Simulation summary

Fe4NiAl5 [P4/mmm]; DFT-PBEsol; DOS within ~0.4 eV of EF 0.953 states/eV per atom; spin polarization P close to the Fermi level -47.67 %; maximum local spin moment 0.810 μ_B
Ag3Au2 [C2/m], (001) surface plane, 4.5 Å thick film; vdW-DF-cx; DOS within ~0.2 eV of EF 0.229 states/eV per atom
Au4RhBa8 [R-3m], neutral V_Ba (3-fold site), 26-site supercell; DFT-HSE06; DOS within ~0.4 eV of EF 0.604 states/eV per atom
CuSr2O3 [Immm], Al_Cu, 1 out of 5; DFT-r2SCAN (remark: doubtful: the average over energy may be far from the value at the Fermi level itself, and can even change the other way); DOS within ~0.4 eV of EF 0.136 states/eV per atom
LuVO4 [C2/c], Na substituting for V, 1 in 4; DFT-r2SCAN; total magnetic moment per cell 4 μ_B; maximum local spin moment 0.762 μ_B
InCuNi4 [F-43m], neutral V_Ni, 24-atom supercell, referenced to the pure elements; DFT-r2SCAN (remark: doubtful); formation energy 0.7 eV
Al4InY5 [P4/mmm]; DFT-r2SCAN; DOS within ~0.4 eV of EF 0.415 states/eV per atom
Ti2HfSiC4 [P3m1], (11-20) surface plane, 6.7 Å thick film; DFT-HSE06; calculated energy gap 1.5 eV
Co6PdNi [P3m1], Cu substituting for Co (site 5 of 6), 4.17% Cu; r2SCAN+rVV10; DOS within ~0.4 eV of EF 0.785 states/eV per atom; spin polarization P close to the Fermi level -66.68 %; total magnetic moment per cell 46.2 μ_B; maximum local spin moment 2.058 μ_B
SnGa3Cu4La2 [P-4m2], neutral Sn_Ga (4-fold site), 30-site supercell; r2SCAN+SOC; DOS within ~0.4 eV of EF 0.496 states/eV per atom
Zn2LaAs2 [P-3m1], (10-11) surface plane, 9.7 Å thick film; DFT-HSE06; workfunction 3.2 eV
TaGaOBr2Cl2 [P1]; rev-vdW-DF2; cell volume per atom 25 Å³/atom
CuAg8 [P-1], (001) surface plane, 12.2 Å thick film; DFT-PBEsol; surface energy γ 1.2 J/m^2
Ga3In4P6As [R3m], Ge_P (site 1 of 6), 1 out of 18; DFT-PBEsol (remark: doubtful: it relaxed to a cell whose proportions differ from the given one's by over 8%); substitution energy E_sub 1.0 eV
Heusler Ni2MgSb, (110) surface plane, 10.8 Å thick film; DFT-HSE06; DOS within ~0.2 eV of EF 0.373 states/eV per atom
Ni4PdPt4Fe3 [Pm], neutral C_i, 24-atom supercell, referenced to the pure elements; DFT-HSE06 (remark: doubtful: it includes the strain energy of another functional's geometry); formation energy 2.4 eV
InMgCa [Pnma]; OFR2 (remark: doubtful: it includes the strain energy of another functional's geometry); formation enthalpy -0.4 eV/atom
Nb2MnIr3 [P2/m]; DFT-PBEsol (remark: doubtful: it relaxed to a cell whose proportions differ from the given one's by over 8%); net magnetic moment μ 0.1 μB per atom
NbZr2Te6 [C2/m]; rVV10; DOS within ~0.2 eV of EF 0.559 states/eV per atom; shear modulus (VRH average) 13.13 GPa; Hill Young's modulus EH 34.31 GPa; Hill-averaged Poisson ratio 0.306
Pd2CuAl3 [P4/mmm]; TM; DOS within ~0.2 eV of EF 0.281 states/eV per atom
In8AsP2Sb5 [Cm]; DFT-PBEsol; mixing energy relative to In8P3Sb5 and In8As3Sb5 in the Cm structure 0.128 meV atom⁻¹
AlAuS2 [C2/c], (001) surface plane, 8.8 Å thick film; DFT-HSE06; calculated energy gap 2.9 eV
La5NS4 [R-3m], (010) surface plane, 7.9 Å thick film; DFT-r2SCAN; workfunction 2.0 eV
PdNbTa [P4/nmm]; MACE-MPA-0 (machine-learned potential); cell volume per atom 17 Å³/atom
1:2 ordered perovskite Ta2CaBa3O9, S_O (next to 1 Ta), S doping level: 11.1%; DFT-HSE06; unit-cell edge length a 6.112 angstrom; cell length c 7.608 angstrom; mean dopant–nearest-neighbour distance 2.493 angstrom; change in average atomic volume 8.995 %
ZnAgAu2 [R-3m]; SevenNet-l3i5 (machine-learned potential); incompressibility 117 GPa
AlScY2N4 [I-4], Ge_Al, 1 out of 4; DFT-HSE06; calculated widest band gap in the vicinity of the Fermi level 3.010 eV; calculated energy of the lowest unoccupied state relative to the highest occupied state 0.000 eV
Lu2GeSiO7 [Cm], neutral V_O (site 2 of 5), 33-atom supercell, referenced to the pure elements; MACE-MPA-0 (machine-learned potential); formation energy 6.0 eV
Bi2Sb2S3Te3, Pb_Bi in a sheet, 1 out of 4; HSE12 (remark: doubtful); calculated widest band gap in the vicinity of the Fermi level 0.865 eV; total magnetic moment per cell 1 μ_B; maximum local spin moment 0.199 μ_B
Co3MoNb3 [P6mm]; DFT-r2SCAN; cell volume per atom 14 Å³/atom
W2Mo2S2Te5Se [Cm]; rev-vdW-DF2; hole effective mass (harmonic mean over directions) 1.369 m_0; mixing energy relative to WMoSSe3 and WMoSTe3 in the Pm structure 2.284 meV atom⁻¹
NbTa3Hf2C6 [P-1]; PBEsol+DMFT; maximum long-time d-shell magnetic moment in the paramagnetic phase 0.067 μ_B; largest instantaneous d-shell moment m_inst 1.657 μ_B